First-principles data

* orthorhombic ordered Ge₀.₅Si₀.₅O₂ (Pmn2₁), (1 0 0) slab, film 7.0 angstroms in thickness: HSE06@PBE electron affinity (EA) 5.5 eV
* TiGe2O6 (C2), (001) surface, 11.6 Å film: PBEsol (remark: doubtful: the cells may differ in a second way, such as a distortion that only some of them made, so their differences needn't come from the stated change) electron affinity (EA) 4.9 eV
* wurtzite aluminum nitride (P6₃mc), (101̄0) slab, film 8.1 angstroms in thickness: PBE+D3 electron affinity (EA) 3.1 eV [experiment: AlN (P63mc): electron affinity 1.9 eV]
* orthorhombic GeHfO₄ (Cmmm), (1 0 0) slab, film 6.6 angstroms in thickness: HSE06@PBE electron affinity (EA) 6.0 eV
* ilmenite-type magnesium metastannate, (112̄0) slab, film 10.7 angstroms in thickness: HSE06 electron affinity (EA) 5.1 eV
* rhombohedral bismuth telluride (R3̄m), two-dimensional crystal, 1-layer: PBE electron affinity (EA) 4.3 eV [experiment: Bi2Te3 (R-3m): electron affinity 5.2 eV]
* Be3ZnO4 (Amm2), (110) surface, 3.9 Å film: PBE electron affinity (EA) 3.1 eV
* orthorhombic tin monoxide (Pmn2₁), two-dimensional crystal, 3-layer: revTPSS electron affinity (EA) 3.4 eV [experiment: SnO (P4/nmm): electron affinity 3.8 eV (printed film about 4 nm thick, UPS)]
* tetragonal SiGe₅ (I4̄m2), (1 0 0) slab, 6.0 Å film with H-terminated surfaces: PBE electron affinity (EA) 3.2 eV
* monoclinic ordered W₀.₅Mo₀.₅O₃ (Pm), two-dimensional crystal, 1-layer: optB86b-vdW (remark: doubtful) electron affinity (EA) 7.7 eV
* 3R-MoSSe, two-dimensional crystal, 1-layer: r2SCAN+rVV10 (remark: doubtful) electron affinity (EA) 4.4 eV
* SnPt2S2Se4, sheet: PBEsol electron affinity (EA) 4.3 eV
* orthorhombic CsCNS (Pnma), (1 0 0) slab, film 8.2 angstroms in thickness: r2SCAN electron affinity (EA) 0.9 eV
* In5P3As2 (R3m), (11-20) surface, 6.3 Å film: PBEsol+D3(BJ) electron affinity (EA) 4.6 eV
* stishovite (SiO2) (P42/mnm), (110) surface, 6.0 Å film: HSE06@PBE electron affinity (EA) 3.5 eV [experiment: SiO2 (phase not stated): electron affinity 0.9 eV]
* monoclinic GaIn₃Se₃S (Cm), two-dimensional crystal, 2-layer: r2SCAN+D3(BJ) (remark: doubtful) electron affinity (EA) 4.4 eV
* MgZnCl4 (C2/m), sheet, 1 layer: LDA electron affinity (EA) 3.8 eV
* magnesium germanide, (111) surface slab, film thickness ~11 Å: PBE electron affinity (EA) 2.8 eV
* monoclinic BiSb₅Te₉ (Cm), two-dimensional crystal, 1-layer: LDA electron affinity (EA) 4.4 eV
* TiWO5 (Pmn21), (100) surface, 9.4 Å film: PBE electron affinity (EA) 5.3 eV
* B4 magnesium selenide, (112̄0) slab, film 4.2 angstroms in thickness: PW91 electron affinity (EA) 3.0 eV
* ScInN2 (P4/mmm), (110) surface, 11.4 Å film: r2SCAN electron affinity (EA) 3.5 eV
* H4FeMnO4 (P2/m), sheet, 1 layer: r2SCAN+rVV10 (remark: not the ground state) electron affinity (EA) 1.3 eV
* beta-lithium sulfate, (0 0 1) slab, film 7.9 angstroms in thickness: LDA electron affinity (EA) 1.4 eV
* α-Sn (Fd-3m), (110) surface, 4.6 Å film, hydrogen-capped: PBEsol electron affinity (EA) 3.5 eV
* rhombohedral GeSiCSn (R3m), (112̄0) slab, film 7.5 angstroms in thickness: PBEsol electron affinity (EA) 4.4 eV
* antifluorite K2O (Fm-3m), (110) surface, 9.0 Å film: r2SCAN+D3(BJ)-ATM electron affinity (EA) 1.1 eV
* monoclinic Mo₂W₂S₅Se₃ (Cm), two-dimensional crystal, 2-layer: optB88-vdW (remark: doubtful) electron affinity (EA) 3.9 eV
* rhombohedral BiSbTe₃ (R3m), two-dimensional crystal, 2-layer: PBE+D3 (remark: doubtful) electron affinity (EA) 4.5 eV
* trigonal SnSi₂Ge₃ (P3m1), (112̄0) slab, 8.2 Å film with H-terminated surfaces: PBE electron affinity (EA) 3.5 eV
* trigonal SnGeSi (P3m1), (112̄0) slab, 8.3 Å film with H-terminated surfaces: r2SCAN+rVV10 electron affinity (EA) 3.4 eV
* 3C-SiC (F-43m), (110) surface, 15.5 Å film, hydrogen-capped: PBE electron affinity (EA) 3.4 eV